a mean-field microkinetic model on r2SCAN+rVV10//rev-vdW-DF2 (worse than guessing on published processes) predicts that thermal ALD of Ir on Ir(111) from Ir(C2H4)2(acac), then chd (doses: 10 Pa for 2 s then 100 Pa for 10 s, with 5 s purges, acac: acetylacetonate, chd: 1,3-cyclohexadiene) (remark: this model missed its lab check; the model has no sink for the precursor's carbon, so any that stays limits growth; no growth of Ir; that may be false, as this functional puts deposition too far uphill) has a net Ir atom uptake per ALD cycle at 200 °C of 0.0064 atoms/nm².